First-principles data

r2SCAN meta-GGA run on trigonal Ba3ZnGe2O8 (P-3m1) finished: occupation n_5p per Ba atom = 5.9, band center ε_5p − E_VBM of occupied Ba states = -10.21 eV, occupation n_3d per Zn atom = 10, band center ε_3d − E_VBM of occupied Zn states = -4.13 eV, occupation n_4s per Ge atom = 0.5, band center ε_4s − E_VBM of occupied Ge states = -6.30 eV
r2SCAN meta-GGA run on orthorhombic ScZr2Ni4Ge2Si2 (Immm) finished: occupation n_4s per Ge atom = 1.4, normalized first moment of the occupied Ge 4s projected density of states about E_F = -9.21 eV, occupation n_4p per Ge atom = 3.1, normalized first moment of the occupied Ge 4p projected density of states about E_F = -3.26 eV, occupation n_3p per Si atom = 3.2, normalized first moment of the occupied Si 3p projected density of states about E_F = -3.89 eV
r2SCAN meta-GGA run on monoclinic Hf4CuGe4 (C2/m) finished: occupation n_5d per Hf atom = 3.2, normalized first moment of the occupied Hf 5d projected density of states about E_F = -2.47 eV, occupation n_3d per Cu atom = 9.7, normalized first moment of the occupied Cu 3d projected density of states about E_F = -3.65 eV, occupation n_4s per Ge atom = 1.3, normalized first moment of the occupied Ge 4s projected density of states about E_F = -9.65 eV
r2SCAN meta-GGA run on monoclinic RuSbAs (P21/c) finished: occupation n_4s per As atom = 1.7, band center ε_4s − E_VBM of occupied As states = -10.98 eV, occupation n_4p per As atom = 3.4, band center ε_4p − E_VBM of occupied As states = -3.36 eV